* In3Au2Pd in #65: PBE (remark: doubtful: it includes the strain energy of another functional's geometry) ΔH_f -0.19 eV/atom